r2SCAN+rVV10 predicts that Mg2Cr2S5 in C2/m has a V/N of 18 Å3/atom.